DFT results

With r²SCAN+rVV10, we obtain for B6S (space group Pbcm, orthorhombic) a bulk elastic modulus of 155 GPa.